Crystal; System; Method; Remark; Stable defect charge at EF − EV = 0, with EV that of a-Al2O3 [e]; Thermodynamically stable charge state for EF at the a-Al2O3 CBM [e]
an O vacancy with added H near the interface of amorphous Al2O3 on amorphous SiO2; 5.2 Å into the amorphous Al2O3 from interface 1; r2SCAN meta-GGA; "one site in one model; shallow levels aren't counted; the passivant doesn't stay bonded at the defect; includes a wider rearrangement of the stack; its depth differs with its charge"; 3; 1